First-principles data

Q: What does DD-PBE0 give for Cl on O's site in amorphous In-Ga-Zn oxide (In:Ga:Zn = 5:1:3) (at an O site originally bonded to Ga at 1.88 Å, In at 2.16 Å, In at 2.18 Å, In at 2.23 Å) (remark: a learned potential made the glass; not checked against measurements; one site in one model)?
A: The Fermi level, counted upwards from the conduction band minimum, at which the ion takes two electrons and parts into a neutral O vacancy and a distant ion (charge +1) is 0.14 eV.

Task: estimate the RPBE ΔSCF on r2SCAN+rVV10 geometries result for an N atom (bonded to 4 Al of the surface) of reacted NF3 (split into N (on Al) and 3 × F (on Al)) on bare (111)-oriented aluminum surface (at a coverage of 0.91/nm²) (remark: not checked against measurements; other products may be lower).
Answer: XPS chemical shift of N 1s vs. N bonded to 3 F in NF3(g) (adsorbate-free surface work function added) -13.44 eV

Q: What does r2SCAN+rVV10 on rev-vdW-DF2 geometries give for an ordered monolayer of the sulfonic acid C10H5F17O3S (R-SO3H → RSO3* + H*, R = 1H,1H,2H,2H-perfluorodecyl, H* on a surface anion) on bare rutile SnO2(110) (remark: not checked against measurements; sensitive to the slab's thickness; a small difference, which magnifies errors)?
A: The ΔE per added molecule (1.86 → 2.33 molecules/nm², ΔE < 0 favorable) is -4.3 eV and the ΔE per added molecule (2.33 → 3.11 molecules/nm², ΔE < 0 favorable) is -2.1 eV.

Task: estimate the r2SCAN+rVV10 result for perovskite CaTiO3 with 1 La and 1 Na both substituting for Ca per 8 formula units (lowest in energy of the configurations tested, no applied stress, space group Pm, referred to pseudocubic axes a ≤ b ≤ c) (remark: not checked against measurements; the perovskite cell's tilts and polarity may come from its cation order; includes local shifts around the defects).
Answer: avg. Ti polar shift ∥ a 0.000 Å, average polar displacement of Ti along b 0.002 Å and site-averaged Ti polar displacement δc 0.074 Å

Q: What does hybrid DFT (HSE06) give for Cr_Zn in zinc blende ZnSe (total magnetic moment 3 μB for q = +1 and 4 μB for q = 0) (remark: such energies were too low in their lab check)?
A: The classical (Franck-Condon) emission energy for radiative electron capture at charge +1 is 1.61 eV, the vertical excitation energy from the defect level to the CBM, initial charge state 0 is 2.29 eV, the vertical PL energy, valence band hole captured by the defect at q = 0 is 0.12 eV and the optical ionization energy (vertical) for hole detrapping from charge +1 is 0.81 eV.

Task: estimate the r2SCAN-D4//ωB97X-D3(BJ) result for gaseous Ir(NH2)F5 (remark: the doublet is spin-contaminated, so the true gap may be twice this; strong spin-orbit coupling is left out).
Answer: relative energy of the doublet state with respect to the quartet 20.1 kJ/mol

Q: What does RPBE//rev-vdW-DF2 give for the reaction Si3H8* → SiH3SiH2SiH2* + H* on Si-terminated MnP-type RhSi(011) (axes b < a < c) precovered with 4.4 CH2CHCH2 per nm² (supercell area of 1.58 nm²) (remark: not checked against measurements; a bond is so stretched that an adsorbate may be little more than its pieces; the layer rearranges into a higher form than its reference, and a lower one may exist)?
A: The reaction energy E_rxn, non-interacting separate adsorbates is -0.39 eV.

Q: What does LAK on r2SCAN geometries give for an In atom (with a share of the trapped electrons; neighbours O at 2.17, 2.19, 2.20 and 2.39 Å; nearest metal In at 2.97 Å; 1.95 Å from the defect) at an O vacancy with one H 3.6 Å away (charge -1; as H on metal; the missing O was bonded to 3 In and 1 Zn; the metals nearest to the vacant site are In at 1.7 Å, In at 2.0 Å, In at 2.3 Å, In at 3.5 Å and In at 3.9 Å) in amorphous mixed oxide of indium, gallium and zinc in the atomic proportions 10:1:1 (remark: such values missed their lab check, which had only other elements; a learned potential made the glass; it may ionize in a larger cell; metals trap two of the electrons, and in HSE06 such forms are almost never as stable as charge +1)?
A: The C_Q(¹¹⁵In) is -245 MHz and the asymmetry parameter η of the electric field gradient tensor is 0.69.

Task: estimate the r2SCAN with HSE06 band edges result for Pd on Nb's site in ferroelectric LiNbO3 (space group R3c) (remark: a charge may not be stable; a further charge may be stable; the carriers may be the host's own).
Answer: lowest stable defect charge state -5 e

Q: What does hybrid DFT (HSE06) give for t-ZrO2:Tm (P42/nmc) with 6.25% Tm on the cation sublattice and 1.56% charge-compensating V_O on the O sublattice (stress-free, Zr30Tm2O63 SQS supercell, one configuration) (remark: not checked against measurements; 4f levels left out)?
A: The calculated bandgap (counting any defect levels) is 5.67 eV.

Task: estimate the B3LYP-D4/C-PCM result for the reaction intermediate for oxidation of the Ga-As bond in Ga(OH)2(H2O)-AsH2 (GaAs cluster) by aqueous Cl2 (3 further explicit waters, etchant at 1 mol/L, multistep oxidation; at this point: with the bond whole and no new group other than water on the metal after the oxidant has split).
Answer: gallium–arsenic separation along the bond to the leaving group 2.556 Å

Task: estimate the DFT (r2SCAN) result for Zr on Al's site next to interstitial N in wurtzite AlN (space group P63mc) (charge 0).
Answer: Bader partial charge q on one nitrogen atom lying 2.8 Å from the defect center -2.24 e, Bader partial charge q on one aluminum atom lying 2.9 Å from the defect center 2.40 e, Bader partial charge q on one aluminum atom lying 3.0 Å from the defect center 2.39 e, mean QTAIM charge q(N) of 2 atoms 3.1 Å from the centre of the defect -2.38 e, Bader partial charge q on one nitrogen atom lying 3.5 Å from the defect center -2.39 e and Bader partial charge q on one aluminum atom lying 3.6 Å from the defect center 2.40 e

Task: estimate the ωB97X-D3(BJ) result for the gas-phase formation of Ta(CH3)(OH)2Cl2 and CH4 from Ta(CH3)2(OH)Cl2 and H2O by protonolysis.
Answer: S(products) − S(reactants) at 298 K and 1 bar -17.6 J/(mol K) and ΔZPE_rxn 3.8 kJ/mol

Task: estimate the HSEsol result for In on Hf's site next to Nb on Hf's site in monoclinic HfO2 (space group P21/c) (in its lowest form at each charge) (remark: the supercell may bias an open shell's anisotropy; not checked against measurements).
Answer: minimum eigenvalue of the elastic dipole tensor P(q = +1), electron chemical potential at the VBM (positive for a defect that expands the host) -5.6 eV, P2 (principal elastic dipole components ordered P1 ≤ P2 ≤ P3, positive = expansive), q = +1, EF = E_VBM 0.3 eV and largest elastic dipole eigenvalue at charge +1, Fermi energy at the valence-band maximum (positive if the lattice expands) 1.7 eV

Task: estimate the rev-vdW-DF2 result for Si2H6* dissociation to SiH3SiH2* and H* on the Co/Si-terminated CoSi(100) surface at a preadsorbed CO coverage of 3.4 nm⁻² (supercell area of 1.17 nm²) (remark: this method missed its lab check on clean surfaces' barriers; no saddle was found on the path; the top lies below the separated reactants or products).
Answer: proposed-path E_max relative to infinitely separated product adsorbates 0.53 eV and energy of the highest point on the proposed path relative to the gas-phase reactant -2.34 eV

Q: What does rev-vdW-DF2 give for outward diffusion of B at the N-terminated ε-TaN(10-11) surface (1.2 B atoms/nm², from its most stable site up to 2.15 Å deep to that on the surface) (remark: not checked against measurements; metastable, as a structure with a displaced host atom lies over 1 eV lower; a lower route may have been missed; the saddle leads to a state with a displaced host atom; not the effective barrier, as the route passes a lower minimum that would trap the atom)?
A: The energy of the saddle point relative to the starting site, without zero-point energy is 0.71 eV.

Q: What does DFT (r2SCAN) give for an SnS-type monolayer of Ge2SSe (Ge and S above, Ge and Se below) (in a form with the polar displacement turned along the zigzag axis, on the polar form's lattice) (remark: not checked against measurements; the gap closes away from the polar form, so it's sensitive to the k-mesh)?
A: The total energy minus that of the polar form is 866.62 meV per 4-atom cell.

Q: What does LC-ωPBE-D3(BJ)/SMD//B3LYP-D4 give for the aqueous cleavage of the Si-N bond of Si(NHSiH3)2(OH)-NHSiH3 (a cluster model of silicon nitride) by acetic acid (3 further explicit waters, etchant at 1 mol/L, associative path) (remark: this method missed its lab check; ωB97M-V's Si-N barriers are far below those from measured etch rates)?
A: The Gibbs free energy barrier at 25 °C (largest rise from the reactants or any preceding minimum) is 56.8 kJ/mol and the log10 of the per-bond transition state theory rate in s⁻¹ at 25 °C in 1 M etchant is 2.8.

Task: estimate the PBEsol ΔSCF on r2SCAN+rVV10 geometries result for a C atom (in a molecule with no bond to the surface; bonded to 3 C and Ru; one of 2 alike) of intact adsorbed Ru(EtCp)2 on hydroxylated α-Al2O3(0001) slab carrying 15.3 bridging OH groups per square nanometer of surface (at a coverage of 0.73/nm²) (remark: its lab check passed, but had no case like this).
Answer: C 1s binding energy (referenced to the vacuum level of the adsorbate-free surface, calibrated to one measured line) 289.26 eV

Q: What does r2SCAN+rVV10 on r2SCAN geometries give for one impact of a neutral 50 eV Ne atom on bare Si(100)-p(2×2) surface with asymmetric dimers (incident perpendicular to a 0 K slab, targeted 0.1 Å from the uppermost Si atom, undeflected path passing 0.10 Å from a top Si atom and 1.82 Å from one 1.4 Å below the top) (remark: not checked against measurements; the pseudopotentials make the closest collision's repulsion too low; the slab is thin for this impact; not converged with the k-mesh; one trajectory, not a mean)?
A: The residual energy change ΔE (relaxed slab and departed species at rest minus unperturbed slab and free projectile) is 9.46 eV.

Task: estimate the PBE0-D3(BJ) on r2SCAN+rVV10 geometries result for the reaction Al-O + H2O → Al-OH + H-O of one molecule with one Al-O bond in glassy LaAlO3 (single representative site, bond length 1.75 Å, nearest neighbors 4 O for the attacked Al and 2 Al and 2 La for the leaving O, whose other bonds lie at 85°, 121° and 126° to the breaking bond) (remark: barely checked against measurements; a learned potential made the glass; other bonds change too; probably about 0.2 eV too low, to judge by coupled cluster on molecules; the search is unsure in glasses with a metal).
Answer: transition-state energy relative to the gas-phase molecule and pristine glass 1.12 eV

Task: estimate the r2SCAN+rVV10 result for the reaction O-H* + O-GeCl3* → (O)2GeCl2* + HCl (later ligand exchange; following O-H* + GeCl4 → O-GeCl3* + HCl; the grafted Ge is bonded to one O of the surface) on amorphous SiO2 surface bearing 4.1 OH groups per nm² (1.45 nm² supercell) (remark: one patch of a glass that a learned potential made).
Answer: R(H-Cl) in the transition-state geometry, new bond 1.58 Å, R(Ge-O) in the transition-state geometry, new bond 1.85 Å, R(O-H) in the transition-state geometry, bond broken 1.18 Å, R(Ge-Cl) in the transition-state geometry, bond broken 2.65 Å and minimum possible magnitude of the imaginary frequency at the saddle point 464 1/cm

Task: estimate the transition-state theory with Eckart tunneling on PW6B95-D3(BJ)//ωB97X-D3(BJ) result for the gas-phase insertion Pt(CH3)3Cp + SiF2 → Pt(SiF2CH3)(CH3)2Cp (remark: the same calculation in ωB97M-V missed its lab check on rates; spin-contaminated; may be far slower at low pressure).
Answer: log10(k∞/cm³ molecule⁻¹ s⁻¹) at 100 °C -27.4, log10(k∞/cm³ molecule⁻¹ s⁻¹) at 200 °C -24.8, log10(k∞/cm³ molecule⁻¹ s⁻¹) at 300 °C -23.0 and log10(k∞/cm³ molecule⁻¹ s⁻¹) at 400 °C -21.7

Q: What does PBE0-D3(BJ)/SMD//B3LYP-D4 give for the aqueous oxidation of the Si-H bond of SiH(SiH3)2-H (a cluster model of silicon) by HO2⁻ (4 further explicit waters, etchant at 1 mol/L, multistep oxidation) (remark: this method missed its lab check)?
A: The Gibbs free energy barrier at 25 °C (largest rise from the reactants or any preceding minimum) is 70.2 kJ/mol and the log10 of the per-bond transition state theory rate in s⁻¹ at 25 °C in 1 M etchant is 0.5.

Q: What does ωB97M-V/C-PCM//B3LYP-D4 give for HF-induced Si–C bond scission in Si(OH)3–CH3 (low-k OSG cluster model) in water (associative attack at 1 molar etchant, with 2 more water molecules included explicitly) (remark: this method missed its lab check)?
A: The reactant-complex free energy at 25 °C, referenced to the free reactants is 24.0 kJ/mol, the ΔG(separated reactants → TS1) for Si-F formation with 2 H transfers at 25 °C is 89.1 kJ/mol, the ΔG(INT) vs. separated reactants (adduct, 25 °C) is 78.1 kJ/mol, the free energy of the second transition state (Si–C bond breaking and hydrogen transfer) relative to the isolated reactants at 25 °C is 172.3 kJ/mol and the ΔGPC relative to isolated reactants (T = 25 °C) is -92.1 kJ/mol.

Q: What does TASK on r2SCAN geometries give for α-Ga2O3 (R-3c) with 1.56 at.% of the Ga sublattice occupied by Ge (6.5×10^20 cm^-3) (periodically doped with neutral impurities, r2SCAN cell parameters from before doping, excluding SOC) (remark: not checked against measurements)?
A: The penetration of the Fermi level into the rigid conduction band of the undoped host filled with as many electrons is 0.822 eV and the DOS(EF) of the pristine host under equivalent rigid-band electron doping is 1.4e+21 per eV per cm³.

Q: What does DFT (r2SCAN) give for an isolated [100] wire in vacuum, 0.78 nm in diameter, of titanium disilicide (space group No. 63) (12 atoms per unit cell, composition Ti4Si8, T = 300 K, transport along the wire axis) (remark: not checked against measurements; magnetic here, unlike the bulk, perhaps spuriously)?
A: The Sharvin conductance is 2.70 G₀, the ballistic conductance per unit area is 0.433 ×10¹⁵ S/m², the (G_bal/A)/(G_bal/A)_bulk is 1.20, the bulk-normalized conductivity (CRTA, same τ as bulk) is 0.922 and the relative contribution of the majority spin channel to the total ballistic conductance is 42 %.

Task: estimate the LAK on r2SCAN geometries result for a Ga atom (bonded to 5 O; 3.40 Å from the defect) at an O vacancy holding one H (charge +1; as H on metal; the missing O was bonded to 3 Ga; nearest metals Ga at 1.9 Å, Ga at 2.2 Å, Ga at 2.5 Å, Ga at 3.4 Å and Ga at 3.4 Å) in In-Ga-O in the amorphous phase (In:Ga at. ratio 1:5) (remark: such values missed their lab check; a learned potential made the glass; includes a lasting rearrangement of the glass).
Answer: ⁷¹Ga NMR quadrupolar coupling parameter C_Q 11.8 MHz

Task: estimate the harmonic transition-state theory on optB88-vdW//rev-vdW-DF2 result for MoO2F2* → MoO2F* + F* on Mo(110) precovered with 10.7 F/nm² (supercell area of 1.12 nm²) (remark: the same calculation in rev-vdW-DF2 missed its lab check on clean surfaces' barriers; the layer has a lower arrangement that the search missed; the saddle has no imaginary mode on a rigid slab; the layer rearranges into a higher form than its reference, and a lower one may exist; an earlier saddle may be higher; may be too fast, as any rise to the separated fragments isn't counted).
Answer: common logarithm of the reaction probability per surface collision from the gas phase at 300 °C, layer blocking not included 0.0

Q: What does TASK on r2SCAN geometries give for Ga-doped MgZnO2 (Pmc2₁), 12.5% Ga_Zn, 2.6×10²¹ cm⁻³ (atomically ordered alloy, neutral dopants on a regular lattice, r2SCAN cell of the dopant-free crystal, SOC off) (remark: the same calculation in HSE06 missed its lab check)?
A: The calculated doped-minus-undoped band gap difference using the host-like band edges is -0.221 eV.

Task: estimate the DFT (r2SCAN) result for the (H_i + Vac_W) complex in tungstenite (tungsten disulfide) (space group No. 194) (2H polytype, at the measured lattice, charge 0, Cs symmetry, local vibrational mode: the highest of 3, mainly a stretch of S-H).
Answer: anharmonic fundamental frequency in the independent-mode approximation 2452 1/cm, anharmonic first-overtone frequency 4781 1/cm, anharmonically corrected fundamental band position after H-to-D exchange 1784 1/cm, anharmonic H/D frequency ratio 1.374 and anharmonic frequency shift relative to the harmonic value -4.7 %

Q: What does r2SCAN ΔSCF on r2SCAN+rVV10 geometries give for a C atom (bonded to 2 H, N and C) of intact adsorbed BuNH2 on bare (110)-oriented tungsten surface (at a coverage of 0.88/nm²) (remark: its lab check passed, but had no case like this)?
A: The EB(C 1s) (EF = 0, calibrated to one experimental line) is 285.98 eV.